Compound & System & Functional & Remark & Mixing enthalpy ΔH$_{mix}$ with respect to As$_2$Sb$_2$SeTe$_5$ and As$_2$Sb$_2$SeS$_5$ in the same 2D structure [meV atom⁻¹] \\
\hline
As2Sb2SeTeS4 & sheet & MACE-MPA-0 (machine-learned potential) & doubtful: it relaxed to a cell whose proportions differ from the given one's by over 8% & 26.87 \\